Simulation summary

A neutral Te-site vacancy (site 5 of 7) in triclinic Ge2Sb4SeTe7 (space group P1) (28 atoms per supercell, pure elements as reference) was studied in LDA (remark: doubtful: it includes the strain energy of another functional's geometry), where its energy of formation equals 1.55 eV. Neutral Sn on the Te site (next to 3 Pb and 3 Sn) in trigonal PbCdSnTe3 (space group P3m1) (24 atoms per supercell, pure elements as reference) was studied in rSCAN (remark: doubtful: it includes the strain energy of another functional's geometry), where its energy of formation equals 1.72 eV.